We ran r2SCAN on La2Au3Zn4Ga in P-4m2 (remark: metallic, and in good metals electrons carry most of the heat) and found that its Pugh ratio (K/G) is 5.11, its longitudinal sound velocity is 3.43 km/s, its speed of sound (transverse waves) is 1.35 km/s, its Debye sound velocity vD is 1.53 km/s, its Debye characteristic temperature is 167 K and its κph,min is 0.46 W/m·K.